Simulation summary

With r2SCAN, we obtain for orthorhombic ordered Mg0.5Zn0.5 (Cmmm, orthorhombic) an average volume of magnesium atoms by Bader partitioning of 6.6 Å^3 and an average volume of zinc atoms by Bader partitioning of 28.3 Å^3.

Calculations on monoclinic Y6SiTe3Se2 (C2/m, monoclinic) with r2SCAN+rVV10 yield a stiffness coefficient c46 of 22.4 GPa.